Ni(CH2CHCH2)Cp adsorbed on Ni/Si-terminated NiSi(111) precovered with 4.3 I per nm², 1.16 nm² cell; RPBE//rev-vdW-DF2 (remark: the same calculation in rev-vdW-DF2 missed its lab check on clean surfaces); E_form referenced to the isolated gas-phase Ni(allyl)Cp molecule: 0.77 eV
adsorbed AlH2(N(CH3)3) on NiAl(100) with Al termination; r2SCAN+rVV10//rev-vdW-DF2 (remark: the same calculation in rev-vdW-DF2 missed its lab check); E_form using solid Al and CH4, NH3 and H2 gases as references: 0.48 eV
H_i in the interfacial region of SiO2 on Ge(001), 1.0 Å into the amorphous SiO2 from interface 2, bonded to 1 O at charge +1, bonded to 1 O at charge -1, Fermi level at the VBM of Ge, against H2 molecules; HSE06 (remark: one site in one model; includes a wider rearrangement of the stack; the H stays a proton, with its electrons on the stack's own atoms; not checked against measurements); formation energy of the -1 charge state: 1.23 eV
interstitial F in a non-crystalline In-Ga-Zn mixed oxide (In:Ga:Zn = 2:2:1 by moles of metal), site where it relaxes to a fluoride ion in the -1 charge state, d(F–Zn) = 2.00 Å, d(F–In) = 2.20, 2.47 Å, EF = EC, μ_F = ½E(F2); HISS (remark: a learned potential made the glass; not checked against measurements; one site in one model; includes a lasting rearrangement of the glass); energy required to form the defect in charge state -1: -3.73 eV
CH2C(O)CHCCCH adsorbate on Rh(100); r2SCAN+rVV10//rev-vdW-DF2 (remark: the same calculation in rev-vdW-DF2 missed its lab check); E_form (ref. CH4(g), H2O(g), H2(g)): 6.33 eV
Zn_Al point defect close to the interface of amorphous Al2O3 on amorphous InGa3Zn2O8, 4.8 Å into the amorphous Al2O3 from interface 2, at a site bonded to 5 O, Fermi level at the VBM of amorphous InGa3Zn2O8, against hcp Zn and fcc Al; HISS (remark: one site in one model; a hybrid's energy for a metal is a doubtful reference; not checked against measurements); formation energy of the -1 charge state: 7.56 eV
In vacancy close to the In0.5Ga0.5As(110)/Al2O3 interface, 2.6 Å into the In0.5Ga0.5As from interface 2, the lower (110) face of In0.5Ga0.5As against Al2O3, at a site bonded to 4 As, Fermi level at the VBM of In0.5Ga0.5As, against tetragonal In; HISS (remark: one site in one model; includes a wider rearrangement of the stack; a hybrid's energy for a metal is a doubtful reference; not checked against measurements); formation energy of the 0 charge state: 2.88 eV
adsorbed CHOH on chd-precovered (1.2 nm⁻²) Ru(10-15), 1.69 nm² cell, chd: 1,3-cyclohexadiene; optB88-vdW//rev-vdW-DF2 (remark: the same calculation in rev-vdW-DF2 missed its lab check on clean surfaces); E_form (ref. CH4(g), H2O(g), H2(g)): 0.79 eV
atomic Co adsorbed on Co/Si-terminated CoSi(100) precovered with 15.4 Si per nm², cell cross-section 1.56 nm^2; rev-vdW-DF2 (remark: this method missed its lab check on clean surfaces; the surface itself rearranges; the layer is metastable); formation energy against Co(s): -1.15 eV
NH2 adsorbed on Ir(211) precovered with 14.6 F per nm², 1.09 nm² cell; optB88-vdW//rev-vdW-DF2 (remark: the same calculation in rev-vdW-DF2 missed its lab check on clean surfaces; the layer rearranges into a higher form than its reference, and a lower one may exist; the layer has a lower arrangement that the search missed); ΔE_form (ref. NH3(g) and H2(g)): -0.59 eV; ΔE_ads relative to the clean surface (positive = weaker adsorption): 0.70 eV
interstitial H near the interface of HfO2/SiO2 on Si(110), 1.2 Å into the Si from interface 1, the upper (110) face of Si against SiO2, bonded to 1 O at charge +1, bonded to 1 Si at charge -1, Fermi level at the VBM of Si, against H2 molecules; HSE06 (remark: one site in one model; its depth differs with its charge; not checked against measurements); formation energy of the +1 charge state: 0.05 eV; formation energy of the -1 charge state: 2.05 eV
atomic Si adsorbed on Si-terminated TaSi2(10-12) precovered with 7.9 Si per nm², 1.53 nm² cell; optB88-vdW//rev-vdW-DF2 (remark: the same calculation in rev-vdW-DF2 missed its lab check on clean surfaces); ΔE_form (ref. SiH4(g) and H2(g)): 0.13 eV; ΔE_ads relative to the clean surface (positive = weaker adsorption): 0.38 eV
adsorbed Ru(CO) on Al/Ru-terminated RuAl(110); r2SCAN+rVV10//rev-vdW-DF2 (remark: the same calculation in rev-vdW-DF2 missed its lab check; some starts fell apart, so it may be short-lived; the slab's lower magnetic state isn't used); E_form using solid Ru and CH4, H2O and H2 gases as references: 2.64 eV
oxygen interstitial close to the amorphous ZrO2/amorphous Al2O3 interface, 4.4 Å into the amorphous ZrO2 from interface 2, bonded to 2 O + 1 Zr at charge +2, bonded to 3 Zr at charge -2, Fermi level at the VBM of amorphous ZrO2, against O2 molecules; HISS (remark: one site in one model; includes a wider rearrangement of the stack; the defect moves or rebonds away from this site; its depth differs with its charge; not checked against measurements); formation energy of the -2 charge state: 5.36 eV
adsorbed CH2CCC on Co/Si-terminated CoSi2(110); r2SCAN+rVV10//rev-vdW-DF2 (remark: the same calculation in rev-vdW-DF2 missed its lab check); ΔE_form (ref. CH4(g) and H2(g)): 5.91 eV
O vacancy in amorphous In–Si–O with a cation ratio In:Si of 14:1, averaged over 11 sites with 4 In neighbours around the O site, EF at the CBM, relative to ½O2; HSE06 (remark: a learned potential made the glass; not checked against measurements; some of its traps are shallow in r2SCAN, and may ionise in a larger cell); energy required to form the defect in charge state 0: 3.26 eV
an N vacancy near the interface of Si3N4 on Si(111), 1.2 Å into the amorphous Si3N4 from interface 1, at a site bonded to 3 Si, Fermi level at the VBM of Si, against N2 molecules; HSE06 (remark: one site in one model; not checked against measurements); formation energy of the 0 charge state: 4.17 eV; formation energy of the -1 charge state: 4.22 eV
H adatom on Ni-terminated δ-Ni2Si(100) (b < a < c setting) with 15.3 Si nm⁻² preadsorbed, cell cross-section 1.05 nm^2; r2SCAN+rVV10//rev-vdW-DF2 (remark: the same calculation in rev-vdW-DF2 missed its lab check on clean surfaces); formation energy with H2(g) as the reference state: -0.40 eV; ΔE_ads relative to the clean surface (positive = weaker adsorption): -0.06 eV
Cl on O's site in amorphous In-Ga-Zn oxide (In:Ga:Zn = 1:1:2), mean over sites, Fermi level at the conduction band minimum, against ½Cl2 and ½O2; HSE06 (relaxed in HSE06) (remark: a learned potential made the glass; not checked against measurements); energy required to form the defect in charge state +1: 1.50 eV
interstitial H in amorphous In-Sn-O with an In/Sn atomic ratio of 1/1, site-averaged, Fermi level at the conduction band minimum (n-type limit), ½H2 reference; HSE06 (remark: a learned potential made the glass; not checked against measurements; some of its traps are shallow in r2SCAN, and may ionise in a larger cell); energy required to form the defect in charge state -1: 0.58 eV
interstitial O near the interface of Hf0.5Zr0.5O2/SiO2 on Si(001), 1.5 Å into the amorphous SiO2 from interface 2, the first interface of SiO2 with Hf0.5Zr0.5O2, bonded to 1 O + 1 Si at charge 0, bonded to 2 Si at charge -2, Fermi level at the VBM of Si, against O2 molecules; HSE06 (remark: one site in one model; the defect moves or rebonds away from this site; its depth differs with its charge; not checked against measurements); formation energy of the -1 charge state: 1.25 eV
N vacancy close to the Si3N4/GaN interface for the two polar orientations of GaN, Si3N4/GaN interface #2 (N-polar, (000-1)), 1.8 Å on the amorphous Si3N4 side, bonded to 3 Si, EF at the valence-band top of GaN, N2 molecules as reference; HSE06 (remark: one site in one model; not checked against measurements); formation energy of the +3 charge state: -2.03 eV; formation energy of the +2 charge state: -0.99 eV; formation energy of the +1 charge state: 0.64 eV; formation energy of the 0 charge state: 3.69 eV; formation energy of the -1 charge state: 5.40 eV
CCHCHC adsorbed on the Si-terminated (10-11) surface of hexagonal MoSi2; r2SCAN+rVV10//rev-vdW-DF2 (remark: the same calculation in rev-vdW-DF2 missed its lab check); ΔE_form (ref. CH4(g) and H2(g)): 5.45 eV
adsorbed Hf(NH)F2 on Hf/N-terminated HfN(100); rev-vdW-DF2 (remark: this method missed its lab check); E_form using solid Hf and HF, NH3 and H2 gases as references: -5.73 eV